DFT results

Formula, Space group, Case, Method, Remark, Result
amorphous In-Ga-Zn oxide (In:Ga:Zn = 5:1:6), -, "O atom (bonded to 1 In and 3 Zn; 2.67 Å from the defect) at an O vacancy holding two H (charge +2; as one H on metal and a hydroxyl; the missing O was bonded to 1 In and 3 Zn; nearest metals Zn at 1.8 Å, In at 2.0 Å, Zn at 2.4 Å, Zn at 2.4 Å and In at 3.6 Å)", HSE06 on r²SCAN geometries, "such values missed their lab check; a learned potential made the glass; includes a lasting rearrangement of the glass; the sign means little, as η is near 1", ¹⁷O quadrupolar coupling constant C_Q -3.46 MHz
interstitial H in the +1 charge state bonded to N at a (10-10) 180° domain wall in wurtzite-phase AlN, -, "the zigzag inversion boundary IDB*, charge +1, one defect per 93 Å² of wall, wall moving held flat", r²SCAN+rVV10, not checked against measurements, energy barrier for moving the defect-free domain wall over the same wall area 3.109 eV
baddeleyite-type hafnium(IV) oxide, -, "lanthanum on the hafnium site (La_Hf), charge 0, spin 1/2, about C1 symmetry, nucleus: Hf with 7 O at 2.00 to 2.30 Å, 2.1 Å from the atom with the most spin", HSE06, the isotropic part lacks core polarization, isotropic hyperfine coupling constant of ¹⁷⁷Hf -23.7 MHz; ¹⁷⁷Hf anisotropic hyperfine parameter b (A∥ = a + 2b) -1.11 MHz
selenium–gold neutral-atom pair in isolation, -, "lowest electronic state found, positive if the Au end is positive", scalar-relativistic r²SCAN, -, permanent dipole moment (PDM) at R = 0.35 Å -2.86 D; permanent dipole moment (PDM) at R = 0.4 Å -2.51 D; permanent dipole moment (PDM) at R = 0.45 Å -2.17 D; permanent dipole moment (PDM) at R = 0.5 Å 0.38 D; permanent dipole moment (PDM) at R = 0.6 Å 2.80 D; permanent dipole moment (PDM) at R = 0.7 Å 2.93 D
pristine W(110), -, "bis(cyclopentadienyl)dimethylhafnium adsorbed on a full inhibitor layer of 3-hexyne (bound by hexyne → C6H9* + ½ H2; 3.4 per nm²), less one molecule per cell,, 1.48 nm² cell", transition-state theory on r²SCAN+rVV10, not checked against measurements; with estimated vibrations, "k_B T² d ln k_des/dT for molecular desorption at 250 °C 0.69 eV; log₁₀ of the Arrhenius prefactor for desorption of the intact molecule, in s⁻¹, at 250 °C 17.8; log10 of the rate coefficient for molecular desorption in s⁻¹ at 150 °C 9.5; log10 of the rate coefficient for molecular desorption in s⁻¹ at 250 °C 11.1; log10 of the rate coefficient for molecular desorption in s⁻¹ at 350 °C 12.2"
gaseous InEtCl, -, name: chloro(ethyl)indium, ωB97M-V//ωB97X-D3(BJ), -, "In 5s character of the orbital vacated on vertical ionization 29 %; In 5p character of the orbital vacated on vertical ionization 26 %; C 2p character of the orbital vacated on vertical ionization 23 %; Cl 3p character of the orbital vacated on vertical ionization 10 %; contribution from outside the free atoms' occupied shells to the orbital emptied by vertical ionisation 6 %; r_rms (ionized orbital, vertical ionization) 2.1 angstrom"
the gas-phase dissociative electron attachment e⁻ + CuCp(py) → Cu(py) + Cp⁻, -, py: pyridine, r²SCAN-D4//ωB97X-D3(BJ), not checked against measurements, thermochemical threshold E_th(0 K) 1.62 eV
gas-phase dissociation MoO2Cl(OMe) → MoO2Cl + OCH3, -, -, B2GP-PLYP-D3(BJ)//ωB97X-D3(BJ), not checked against measurements, bond cleavage energy at 0 K 4.35 eV
the gas-phase protolysis MoH2Cp2 + N2H4 → MoH(NH2NH)Cp2 + H2, -, -, PBE0-D3(BJ)//ωB97X-D3(BJ), the same calculation in ωB97M-V missed its lab check on transition metals' reaction enthalpies, enthalpy change from reactants to products at 298 K 52.4 kJ/mol
interlayer of oxygen (8.1 atoms/nm²) sandwiched between two (111) surfaces of L1_2-ordered Al3Sc, -, "listed from the bottom up, close-packed rows parallel, the two leads aligned", PBEsol + Landauer transport, the same calculation in r2SCAN missed its lab check on sharp joins of pure metals; an idealized interface; a lower structure may exist, area-normalized resistance 2.22 fΩ m²; mean electron reflectance 54.5 %; ballistic Landauer conductance per unit area 0.2460 ×10¹⁵ S/m²
rutile tin(IV) oxide, P4_2/mnm, "tin vacancy defect (Vac_Sn), charge -1, spin 1/2, about C1 symmetry, nucleus: Sn with 6 O at 2.01 to 2.39 Å, 2.39 Å from the atom with the most spin", DD-PBE0 on HSE06 geometries, the state is in doubt, net unpaired spin inside the atomic Voronoi polyhedron -0.002 electrons
gas-phase dissociation nPrOH → CH3CH2CHOH + H, -, parent molecule: 1-propanol, PBE0-D3(BJ)//ωB97X-D3(BJ), not checked against measurements, bond cleavage energy at 0 K 3.83 eV
"Al(CH3)3 adsorbed on the Cp-precovered, Al/Ni-terminated NiAl(110) surface (3.7 Cp/nm²)", -, 1.64 nm² cell, optB88-vdW//rev-vdW-DF2, the same calculation in rev-vdW-DF2 missed its lab check on clean surfaces; it may split as it lands; the clean surface's cell may differ in width; it binds differently on the clean surface, change in adsorption energy relative to the clean surface (positive = weaker binding) 0.10 eV
oxygen adatom on C2H5-precovered ruthenium (10-15) (5.9 × 10¹⁴ C2H5 per cm²), -, 1.35 nm² cell, rev-vdW-DF2, this method missed its lab check on clean surfaces; the layer rearranges into a lower form than its reference; the search may have missed a lower arrangement of the layer, formation energy referenced to gas-phase H2O and H2 -0.36 eV; change in adsorption energy relative to the clean surface (positive = weaker binding) 0.41 eV
zinc-blende GaAs, F-43m, "O on As's site, neutral, 1 unpaired electron, O relaxed off the site", HSE06, -, d(O–Ga) for the 3 closest Ga neighboring O or its starting site 2.01 angstrom; longitudinal force constant between O and each of the 3 nearest Ga atoms neighboring it or its starting site 3.9 eV/Å²; 4th shortest O···Ga contact distance among Ga atoms adjacent to O or to its initial position 3.03 angstrom; radial force constant for the 4th shortest O–Ga contact (counting Ga atoms neighbouring O or its unrelaxed site) 0.3 eV/Å²
the aqueous cleavage of the Ti-N bond of Ti(OOH)(OH)2-NHTi(OH)3 (a cluster model of titanium nitride in peroxide) by HO2⁻ (keeping its O-O bond), -, "3 further explicit waters, etchant at 1 mol/L, a path on which the metal first binds the new group", ωB97M-V/SMD//B3LYP-D4, "this method missed its lab check; includes the metal's uptake of water; the metal may hold too few waters; forms with a further bridge, which can be much lower, were left out", "electronic complexation energy (reactant complex minus separated reactants) -116.9 kJ/mol; electronic energy of the first intermediate (bond intact, new non-water ligand on the metal) relative to the separated reactants -122.2 kJ/mol; ΔE(TS2, 2 H transfers) relative to separated reactants -97.8 kJ/mol; electronic energy, with respect to the isolated reactants, of the second intermediate with the bond unbroken and a new group other than H2O bound to the metal centre -138.0 kJ/mol; electronic energy of the third transition state relative to the separated reactants (Ti-O forms and H transfer) -126.3 kJ/mol; electronic energy of the third intermediate relative to the separated reactants (with the bond whole and a new group other than water on the metal) -163.1 kJ/mol"
a-SiO2 with 4.1 OH/nm², -, "reaction O-H* + SiCl4 → O-SiCl3* + HCl (first ligand exchange), 1.45 nm² cell", transition-state theory on r²SCAN+rVV10, this method missed its lab check on barriers; one patch of a glass that a learned potential made, "log rate (base 10, s⁻¹ per free site) with the gas at 1 Torr as the initial state, at 100 °C -7.1; log rate (base 10, s⁻¹ per free site) with the gas at 1 Torr as the initial state, at 200 °C -5.6; log rate (base 10, s⁻¹ per free site) with the gas at 1 Torr as the initial state, at 300 °C -4.5; log rate (base 10, s⁻¹ per free site) with the gas at 1 Torr as the initial state, at 400 °C -3.8; log10 k (s⁻¹) for barrier crossing from the adsorbed state, 100 °C -3.6; log10 k (s⁻¹) for barrier crossing from the adsorbed state, 200 °C -0.5"
gaseous Zr(MeCp)(OMe)⁻, -, anion of: methoxo(methylcyclopentadienyl)zirconium, ωB97M-V//ωB97X-D3(BJ), a ground state's spin is unsure, ground state multiplicity M 2
"initially bare bixbyite In2O3(111), after adsorbing 5.1 HCl per nm²", -, 1.78 nm² cell, r²SCAN+rVV10, "a rebuilt layer, which a real surface needn't reach", mean net atomic charge (Bader) of added H with 1 O neighbors 0.61 e; mean H-O bond length for added hydrogen bonded to 1 O 0.978 angstrom
gas-phase dissociative electron attachment e⁻ + Si(SiMe3)Cl2 → Si(SiMe3)Cl + Cl⁻, -, -, ωB97M-V//ωB97X-D3(BJ), not checked against measurements, thermochemical threshold E_th(0 K) 0.09 eV
the reaction Si(CH3)(OC(CH3)(CHC(CH3)(O)))* → acac* + SiCH3* on Co(0001), -, acac: acetylacetonate, r²SCAN+rVV10//rev-vdW-DF2, not checked against measurements, "reaction energy relative to isolated adsorbed species, without coadsorbate interactions 0.24 eV"
surface obtained by adding 13.5 F atoms per nm² to pristine Si(100) with tilted dimers in p(2×2) order, -, "one impact of a neutral 50 eV Ar atom, incident at 75° from the normal, on a line that passes 1.42 Å from F 0.9 Å above the top and 1.69 Å from F 0.3 Å above the top, slab at 0 K, depths below the host's highest atom, negative above it", r²SCAN molecular dynamics, "one trajectory, not a mean", projectile depth in the 26 fs snapshot -2.85 angstrom; projectile depth in the 30.2 fs snapshot -2.72 angstrom; projectile depth in the 40.5 fs snapshot -2.45 angstrom; projectile depth in the 56.5 fs snapshot -2.42 angstrom; projectile depth in the 87.4 fs snapshot -2.78 angstrom; projectile depth in the 118.2 fs snapshot -3.38 angstrom
amorphous InGaZnO4 of low density (5.53 g/cm³), -, "14 O atoms (those within 4 Å of the defect) at an O vacancy holding one H (charge +1; as H on metal; the missing O was bonded to 3 In and 1 Zn; nearest metals In at 1.8 Å, In at 2.5 Å, In at 2.8 Å, In at 2.9 Å and Zn at 3.0 Å)", r2SCAN, "not checked against measurements; a learned potential made the glass; without the cell's charged background, about 0.2 eV higher per unit of positive charge", average initial-state O 1s BE shift vs. the same atoms in the defect-free cell 0.14 eV
silylation channel of the gas-phase WBr5 + SiH4 reaction leading to W(SiH3)Br4 + HBr, -, -, transition-state theory with Eckart tunneling on ωB97M-V//ωB97X-D3(BJ), not checked against measurements; a structure keeps a stray imaginary mode; strong spin-orbit coupling is left out, log₁₀ of the second-order rate constant (cm³ molecule⁻¹ s⁻¹) in the infinite-pressure limit at 100 °C -26.3; log₁₀ of the second-order rate constant (cm³ molecule⁻¹ s⁻¹) in the infinite-pressure limit at 200 °C -23.5; log₁₀ of the second-order rate constant (cm³ molecule⁻¹ s⁻¹) in the infinite-pressure limit at 300 °C -21.6; log₁₀ of the second-order rate constant (cm³ molecule⁻¹ s⁻¹) in the infinite-pressure limit at 400 °C -20.2